Calculated properties

[PBE] rhombohedral YTiO3 (R-3c, #167), on the lattice of YAlO3: mean nearest-neighbour distance = 1.972 Å, mean distance d_avg of the 6 nearest atoms from the Ti site = 1.926 Å
[PET-OMAD-S (machine-learned potential)] tetragonal TaWC2 (P4/mmm, #123), -1.5% biaxial strain in the (001) plane: lowest zone-center optical phonon frequency (negative if imaginary) = -132.3 cm^-1
[LAK] NbSi4C5 (I-4m2): mean density of states in a window of roughly ±0.2 eV centred on E_F = 0.336 states/eV per atom
[Tersoff (force field)] rhombohedral ordered Ge0.2Si0.8 (R-3m, #166), -1.5% biaxial strain in the (0001) plane, other dimensions held: strain energy per atom = 6.940 meV per atom, average in-plane normal stress (+ tensile, − compressive) = -3.721 GPa
[PET-OMat-S (machine-learned potential)] ordered PbS0.5Se0.5, atomically thin sheet, +2% uniaxial strain in its plane, at right angles to a shortest lattice vector, other dimensions held: strain energy per atom = 1.747 meV per atom, 2D uniaxial stress σ (positive in tension) = 0.560 N/m
[HSEsol] rhombohedral NiPtF6 (R-3, #148): highest spin magnetic moment among all atomic sites = 1.756 Bohr magnetons
[SevenNet-l3i5 (machine-learned potential)] trigonal CoAgCuPd (P3m1, #156): V/N = 15.6 Å3/atom
[MS2] rhombohedral AgAsSe2 (R-3m, #166): mean density of states in a window of roughly ±0.2 eV centred on E_F = 0.110 states/eV per atom
[PET-OMAD-S (machine-learned potential)] orthorhombic ordered GaP0.75Sb0.25 (Amm2, #38): V/N = 22.0 Å3/atom
[PBE+D3(BJ)] trigonal Zr4S2Se3Te3 (P3m1, #156): elastic constant C33 = 36.89 GPa, elastic constant C44 = 8.09 GPa, Voigt-Reuss-Hill Poisson ratio ν_VRH = 0.314
[rigid-ion Morse (force field)] orthorhombic Sr2ZrSnO6 (Pmm2, #25) (remark: doubtful; without LO-TO splitting): highest phonon wavenumber at q = 0 (without LO–TO splitting) = 918 cm^-1
[PET-OMat-S (machine-learned potential)] tetragonal GaYN2 (P-4m2, #115) (remark: without LO-TO splitting): highest phonon wavenumber at q = 0 (without LO–TO splitting) = 577 cm^-1
[MACE-MPA-0 (machine-learned potential)] PdAuSn4Sb4 (C222): V/N = 26.2 Å3/atom
[PET-MAD-S 1.6 (machine-learned potential)] monoclinic HfTiPt2S8 (C2/m, #12): lowest zone-center optical phonon frequency (negative if imaginary) = -76.80 cm^-1
[r2SCAN] VB2O4F (P32): net spin moment = 0.25 μ_B/atom
[PBEsol] orthorhombic Ba3HfZr2O9 (Cmmm, #65), +3% biaxial strain in the (001) plane: V/N = 15.3 Å3/atom